First-principles data

intermetallic CoPtCu [P3m1, #156], ε_biax = +4.5% in the (0001) plane; PET-OMat-S (machine-learned potential); cell volume per atom 13.8 Å³ per atom
Mo₃ReS₇Te [Cm, #8]; PBE+D3(BJ); shortest Mo–X distance (X in the first shell) 2.399 angstrom; longest Mo bond length in the first coordination shell 2.423 angstrom
gallium aluminum phosphide Ga₃AlP₄ [P4̄m2, #115], lattice fixed to that of Ga₃AlAs₄; PBE; c33 85.26 GPa; c44 50.06 GPa; Poisson's ratio (Voigt–Reuss–Hill average) 0.116; vL (polycrystal) 5.589 km/s; speed of sound (shear waves, polycrystal) 3.684 km/s; elastic Debye temperature θD 418.1 K
scandium indium nitride Sc₂InN₃ [P3̄m1, #164], -2% [0001] uniaxial strain; GW (G0W0@PBE); calculated minimum direct band gap 3.336 eV